CuI₃ (space group P-1, triclinic), neutral oxygen interstitial, 32-site supercell / r2SCAN meta-GGA / largest shift of a host atom 0.761 Å
Ca₂RbCl₅ (space group Immm, orthorhombic), neutral oxygen interstitial, 32-site supercell / HSE06 hybrid DFT / largest shift of a host atom 0.512 Å
IrWHf₂O₈ (space group Cmmm, orthorhombic), neutral boron interstitial, 24-site supercell / r2SCAN meta-GGA / largest shift of a host atom 1.313 Å
Cu₃Sr₂Se₂O₂ (space group I4/mmm, tetragonal), neutral selenium self-interstitial, 36-site supercell / r2SCAN meta-GGA / largest shift of a host atom 0.998 Å
Ti₄Pb₂O₉F₂ (space group C2/m, monoclinic), neutral lead self-interstitial, 34-site supercell / r2SCAN meta-GGA / largest shift of a host atom 1.098 Å
Al₂V₅C₃ (space group R-3m, rhombohedral), neutral carbon self-interstitial, 40-site supercell / r2SCAN meta-GGA / largest shift of a host atom 0.202 Å
In6AlAs6Sb (space group R3m), neutral H interstitial, 42-atom cell / r2SCAN meta-GGA / largest shift of a host atom 0.565 Å
ZrMgGe₂O₇ (space group C2, monoclinic), neutral oxygen self-interstitial, 33-site supercell / HSE06 hybrid DFT / largest shift of a host atom 0.272 Å
natisite-type TiNa₂GeO₅, neutral hydrogen interstitial, 36-site supercell / r2SCAN meta-GGA / largest shift of a host atom 0.414 Å
Pt₃Ti₂Hf₃ (space group P6₃/mcm, hexagonal), neutral boron interstitial, 32-site supercell / r2SCAN meta-GGA / largest shift of a host atom 0.042 Å
ZrHfAs₂S₂ (space group C2, monoclinic), neutral hydrogen interstitial, 30-site supercell / r2SCAN meta-GGA / largest shift of a host atom 0.194 Å
cubic potassium bismuthide, neutral copper interstitial, 32-site supercell / r2SCAN meta-GGA / largest shift of a host atom 0.696 Å
HgCd₇S₇Se (space group Cm, monoclinic), neutral cadmium self-interstitial, 32-site supercell / r2SCAN meta-GGA / largest shift of a host atom 2.684 Å
Zn₆Y₂Ge₃ (space group P31m, trigonal), neutral germanium self-interstitial, 33-site supercell / r2SCAN meta-GGA / largest shift of a host atom 0.617 Å
AsP3 (space group R3), neutral P interstitial, 36-atom cell / r2SCAN meta-GGA / largest shift of a host atom 0.381 Å
AlAgSiTe₄ (space group I-4, tetragonal), neutral tellurium self-interstitial, 35-site supercell / r2SCAN meta-GGA / largest shift of a host atom 1.152 Å
Sn₄TiS₂Se₈ (space group P3m1, trigonal), neutral sulfur antisite on the selenium site (site 2 of 8), 60-site supercell / r²SCAN+D3(BJ) (remark: doubtful: the cells may differ in a second way, such as a distortion that only some of them made, so their differences needn't come from the stated change) / largest shift of a host atom 0.141 Å
SnAl₃IrY₃Ge (space group P3, trigonal), neutral carbon interstitial, 27-site supercell / r2SCAN meta-GGA / largest shift of a host atom 0.265 Å
Sr2Bi2O5 (space group P21/c), neutral O vacancy (site 2 of 3), 36-atom cell / r2SCAN meta-GGA / largest shift of a host atom 0.188 Å
Na2AuCoO4 (space group Amm2), neutral O interstitial, 32-atom cell / r2SCAN meta-GGA (remark: not the ground state) / largest shift of a host atom 0.293 Å
ZrHf₆C₃N₄ (space group C2/m, monoclinic), neutral carbon self-interstitial, 42-site supercell / r2SCAN meta-GGA / largest shift of a host atom 0.615 Å
Al₇P₄As₃ (space group P1, triclinic), neutral phosphorus self-interstitial, 28-site supercell / HSE06 hybrid DFT / largest shift of a host atom 1.058 Å
Fe₃MnN₄ (space group I-42m, tetragonal), neutral boron interstitial, 32-site supercell / r2SCAN meta-GGA / largest shift of a host atom 1.936 Å
Pb2Sn4Se5Te (space group P3m1), neutral Pb interstitial, 36-atom cell / r2SCAN meta-GGA / largest shift of a host atom 2.953 Å
AgRuO₃ (space group Pmmm, orthorhombic), neutral oxygen self-interstitial, 30-site supercell / r2SCAN meta-GGA / largest shift of a host atom 0.737 Å
Cu₃Ir₄O₁₂ (space group Im-3, cubic), neutral iridium self-interstitial, 38-site supercell / r2SCAN meta-GGA / largest shift of a host atom 0.446 Å
Zn₇CdS₇Se (space group Pm, monoclinic), neutral sulfur self-interstitial, 32-site supercell / r2SCAN meta-GGA / largest shift of a host atom 1.304 Å
Nb₅S₂ (space group P-1, triclinic), neutral carbon interstitial, 28-site supercell / r2SCAN meta-GGA / largest shift of a host atom 0.299 Å
W₂La₃N₆ (space group I4/mmm, tetragonal), neutral lanthanum self-interstitial, 33-site supercell / r2SCAN meta-GGA / largest shift of a host atom 0.642 Å
Sc4Pt2PdAg (space group R-3m), neutral Pt-on-Sc antisite (14-fold site), 32-atom cell / r2SCAN meta-GGA / largest shift of a host atom 0.299 Å
W3GaAl3Ge2 (space group C2), neutral C interstitial, 27-atom cell / r2SCAN meta-GGA / largest shift of a host atom 0.169 Å
WNiLaNaO₆ (space group P2₁/m, monoclinic), neutral oxygen vacancy (site 4 of 4), 40-site supercell / DFT (PBEsol) / largest shift of a host atom 0.968 Å